Calculated properties

Task: estimate the DFT (r2SCAN) result for NaAlHfSe4 [C2/m].
Answer: mass fraction released as Se in the first step 31.8 %